DFT results

crystal, symmetry, system, functional, avg. NN distance r_NN [Å], z_max − z_min of the slab's atomic positions [Å], minimum nearest-neighbour distance [Å]
Cu5Ir, "C2/m, no. 12", "(100) face, film thickness 18.8 Å", DFT-PBEsol, 2.519, 16.72, 2.494
monoclinic Cu2GeS3, -, "(010) face, film thickness 5.6 Å", DFT-r2SCAN, 2.218, 4.239, 2.176